Calculated properties

One impact of a neutral 14 eV Ar atom on (0001) surface of graphite (target at 0 K, bombarded at 60° to the normal, line of incidence 1.80 and 0.95 Å from two C atoms in the top surface plane) was studied in r2SCAN molecular dynamics (remark: one trajectory, not a mean), where its final KE of the retained atoms (t = 191 fs) equals 2.52 eV, its ΔE_pot at end of run (191 fs) equals 1.22 eV and its energy transferred to the surrounding solid, modelled by damping, over the full 191 fs trajectory equals 0.82 eV.
One impact of a neutral 50 eV Ar atom on pristine W(110) (incidence: normal, aim offset: 0.1 Å from the highest W, impact parameters: 0.10 Å (W, top) and 1.48 Å (W, 2.1 Å below top), slab: 0 K) was studied in r2SCAN molecular dynamics (remark: one trajectory, not a mean), where its final KE of the retained atoms (t = 421 fs) equals 6.04 eV, its ΔE_pot at end of run (421 fs) equals 11.22 eV and its energy transferred to the surrounding solid, modelled by damping, over the full 421 fs trajectory equals 9.39 eV.
One impact of a neutral 25 eV Ar atom on amorphous SiO2 with a free OH surface concentration of 1.4 × 10¹⁴ cm⁻² (incident along the normal, on a line that passes 1.52 Å from O 3.6 Å below the top and 1.12 Å from O 6.3 Å below the top, slab at 0 K) was studied in r2SCAN molecular dynamics (remark: the total energy wasn't well conserved; one trajectory, not a mean; a learned potential made the glass), where its final KE of the retained atoms (t = 577 fs) equals 2.73 eV, its ΔE_pot at end of run (577 fs) equals 2.26 eV and its energy transferred to the surrounding solid, modelled by damping, over the full 577 fs trajectory equals 19.52 eV.
One impact of a neutral 15 eV Ar atom on Si(100)-(2×1), with one Cl on each dimer atom (incident along the normal, aimed at a point 0.1 Å from the highest atom, which is Cl, on a line that passes 0.10 Å from Cl 1.9 Å above the top and 0.67 Å from Si at the top, slab at 0 K) was studied in r2SCAN molecular dynamics (remark: one trajectory, not a mean), where its final KE of the retained atoms (t = 386 fs) equals 5.33 eV, its ΔE_pot at end of run (386 fs) equals 6.69 eV and its energy transferred to the surrounding solid, modelled by damping, over the full 386 fs trajectory equals 2.73 eV.
One impact of a neutral 25 eV Ar atom on bare Si0.5Ge0.5(100), with buckled dimers (p(2×2)) (incident along the normal, on a line that passes 0.68 Å from Ge 4.4 Å below the top and 1.25 Å from Si 5.8 Å below the top, slab at 0 K) was studied in r2SCAN molecular dynamics (remark: the slab is thin for this impact; one trajectory, not a mean), where its final KE of the retained atoms (t = 497 fs) equals 3.39 eV, its ΔE_pot at end of run (497 fs) equals 9.57 eV and its energy transferred to the surrounding solid, modelled by damping, over the full 497 fs trajectory equals 9.90 eV.
One impact of a neutral 5 eV H atom on bare m-HfO2(-111) surface (incident along the normal, aimed at a point 0.1 Å from the highest Hf atom, on a line that passes 1.69 Å from O at the top and 0.10 Å from Hf 0.9 Å below the top, slab at 0 K) was studied in r2SCAN molecular dynamics (remark: the error in the total energy is over a tenth of the energy lost; one trajectory, not a mean), where its final KE of the retained atoms (t = 79 fs) equals 0.05 eV, its ΔE_pot at end of run (79 fs) equals 0.11 eV and its energy transferred to the surrounding solid, modelled by damping, over the full 79 fs trajectory equals 0.00 eV.
Within r2SCAN molecular dynamics, one impact of a neutral 25 eV Ar atom on Mo(110), with half a layer of O in threefold hollows (2×1) (incident along the normal, on a line that passes 0.72 Å from O 1.1 Å above the top and 0.97 Å from Mo 0.1 Å below the top, slab at 0 K) (remark: one trajectory, not a mean) is found to have a final KE of the retained atoms (t = 314 fs) of 5.98 eV, a ΔE_pot at end of run (314 fs) of 6.92 eV and an energy transferred to the surrounding solid, modelled by damping, over the full 314 fs trajectory of 7.52 eV.